[r²SCAN] WPtRhCo (Pma2), 2/2 superlattice: E_f = -0.15 eV atom⁻¹
[PET-OMat-S (machine-learned potential)] CsRbZn2P2 (P-3m1): E_f = -0.42 eV atom⁻¹
[r²SCAN] Mn2Cu5Ni5 (Pmm2), 1 + 1 superlattice (remark: not the ground state): E_f = 0.01 eV atom⁻¹
[rSCAN] Ti6AgAu (F4_132), 2/2 superlattice (remark: doubtful: it includes the strain energy of another functional's geometry): E_f = -0.19 eV atom⁻¹
[BLYP] W2B (I4/mcm) (remark: doubtful: it includes the strain energy of another functional's geometry): E_f = -0.15 eV atom⁻¹; vs experiment: formation enthalpy -65.3 kJ/mol (tetragonal C16 CuAl2-type, 298 K)
[GGA-PBEsol] Al6N3P2As (Pm): E_f = -0.77 eV atom⁻¹
[GGA-PBEsol] Zr2PdPtCu2In2 (Pmmm), 2/2 superlattice: E_f = -0.53 eV atom⁻¹
[AM05] Zr2MnZn (P4/mmm): E_f = -0.20 eV atom⁻¹
[GGA-PBEsol] KNaNb2O6 (P4/mmm), 1 + 1 superlattice: E_f = -2.58 eV atom⁻¹
[PET-OMat-S (machine-learned potential)] Ni2GaSnAl (P2/m), 1 + 1 superlattice: E_f = -0.37 eV atom⁻¹
[HSE] Ba4PbP (P4/mmm): E_f = -0.76 eV atom⁻¹
[LDA] CrFeGe2 (Fm-3m): E_f = 0.04 eV atom⁻¹
[GGA-PBEsol] ZnAs2 (I4122): E_f = -0.06 eV atom⁻¹; vs experiment: ZnAs2 (P21/c): formation enthalpy -41.8 kJ/mol (single crystal, 298.15 K)
[LDA] Hf2Ti2In2AlGa (Pmm2), 1/1 superlattice (remark: doubtful: it includes the strain energy of another functional's geometry): E_f = -0.34 eV atom⁻¹
[SOGGA] SrNiPtGe (P2/c), 2/2 superlattice (remark: doubtful: it includes the strain energy of another functional's geometry): E_f = -0.53 eV atom⁻¹
[r²SCAN] Ta2Co (I4/mcm): E_f = -0.18 eV atom⁻¹
[vdW-DF] CaHfSb2 (R-3m) (remark: doubtful: it includes the strain energy of another functional's geometry): E_f = -0.76 eV atom⁻¹
[SevenNet-0 (machine-learned potential)] Gd2B3C2 (Cmmm): E_f = -0.55 eV atom⁻¹
[TM] Pt6AgAu (P4/mmm), 1/1 superlattice (remark: doubtful: it includes the strain energy of another functional's geometry): E_f = 0.04 eV atom⁻¹
[GGA-PBEsol] MgIrRuCoC (Pmmm), 1 + 1 superlattice: E_f = -0.04 eV atom⁻¹
[GGA-PBEsol] Ag3Al (Pmmn): E_f = -0.10 eV atom⁻¹
[r²SCAN+D3(BJ)] Hf2ZrSnS7Te (Cm), 1/1 superlattice: E_f = -1.43 eV atom⁻¹
[MACE-MPA-0 (machine-learned potential)] TiNbCoNiCu2 (P-3m1), 2/2 superlattice: E_f = -0.09 eV atom⁻¹
[GGA-PBEsol] BaMg2CuIn (I4mm): E_f = -0.15 eV atom⁻¹